Calculated properties

Ag3In (space group I4/mmm) by mBEEF (remark: doubtful: it includes the strain energy of another functional's geometry) -> E_f -0.07 eV per atom
B2 AlPt (space group Pm-3m, No. 221) by LDA -> D(E) averaged from about 0.4 eV below to about 0.4 eV above EF 0.346 states/eV per atom
ordered Sn0.25Si0.75 (space group I-42d, No. 122) by GFN1-xTB (tight binding) -> volume per atom 24.0 Å³/atom
Al2PtPdLaAg (space group P2/c, No. 13), (2,2) superlattice by r2SCAN+SOC -> D(E) averaged from about 0.4 eV below to about 0.4 eV above EF 0.481 states/eV per atom
Sc2Ti2GaGe (space group P4mm), 1 + 1 superlattice by optPBE-vdW -> R(589 nm) 52.00 %, 589 nm refractive index 2.970, Im(ñ) at 589 nm 2.998, 193 nm refractive index 1.427, Im(ñ) at 193 nm 2.585
Co2Ta (space group Cmmm, No. 65) by r2SCAN -> density 13.30 g/cm³, mean NN distance 2.517 angstrom, cell length a 3.659 angstrom, cell length b 11.41 angstrom, cell parameter along the c axis 3.574 angstrom, average nearest-neighbor distance around Co (CN = 12) 2.591 angstrom [measured: Co2Ta (α, MgZn2 type, P63/mmc): density 12.73 g/cm³ (X-ray density, X-ray diffraction)]
Pd4YCaSi2P2 (space group Pmn21, No. 31), (2,2) superlattice by r2SCAN -> E_f -0.98 eV per atom
ZrSn (space group Cmcm) by PBEsol -> D(E) averaged from about 0.4 eV below to about 0.4 eV above EF 0.490 states/eV per atom